| compound | case | method | remark | result |
|---|---|---|---|---|
| a-In–Ga–Zn–O with cation ratio In:Ga:Zn = 1:3:6 | O vacancy (charge +1; the missing O was bonded to 2 Ga and 1 Zn; nearest metals Ga at 1.6 Å, Ga at 1.8 Å, Zn at 2.5 Å, Ga at 3.4 Å and Zn at 3.5 Å) | HSE06 on r²SCAN geometries | not checked against measurements; a learned potential made the glass; this form is never the stable one in HSE06 | In, Ga and H hyperfine-induced ESR width (SD of the full spectrum about its centre) 44.6 mT; standard deviation of the full EPR spectrum due to In, Ga and H hyperfine splittings excluding the largest-contributing nucleus 21.3 mT; spin participation ratio (as a fraction of a cell of about 150 atoms) 0.052 |
| substitutional Ge at the Al site 4.2 Å below the Al/Ni-terminated NiAl(110) surface | - | RPBE on rescaled rev-vdW-DF2 geometries | the same calculation in rev-vdW-DF2 missed its lab check on pure metals | substitution energy of Ge for Al relative to bulk Ge and bulk Al 1.09 eV |